| compound | symmetry | system | functional | remark | surface energy γ [J/m^2] |
|---|---|---|---|---|---|
| Sb2TeSe2 | Pnma | (301) surface | r2SCAN+rVV10 | - | 0.28 |
| SF8(10-10) surface | R-3, No. 148 | - | r2SCAN+rVV10 | perhaps lowered by a distortion | 0.07 |
| W3TeS5(113) surface | Cmc2_1, No. 36 | - | r2SCAN+rVV10 | - | 1.16 |
| Al2Ru2Ca2SrB(001) surface | P4/mmm, No. 123 | - | DFT-r2SCAN | - | 0.41 |
| Ni20Mo3B6(110) surface | Imm2, No. 44 | NSP calculation | DFT-r2SCAN | - | 2.25 |
| Bi15TlO8F32(100) surface | P1, No. 1 | - | r2SCAN+rVV10 | - | 0.50 |
| ZnNiLa(100) surface | Pnma, No. 62 | NSP calculation | DFT-r2SCAN | - | 1.15 |
| Cu4Ag13Te3I15(001) surface | Pmm2, No. 25 | - | r2SCAN+rVV10 | - | 0.22 |
| Ag16Ba2Li(11-23) surface | R3m, No. 160 | - | DFT-r2SCAN | - | 0.81 |
| Sc4YN5(10-17) surface | R-3m, No. 166 | - | DFT-r2SCAN | - | 1.51 |
| Ag35La(0001) surface | P-6m2, No. 187 | - | DFT-r2SCAN | - | 0.83 |
| V3InHg2Ag2O12(11-1) surface | Cc, No. 9 | - | DFT-r2SCAN | - | 0.55 |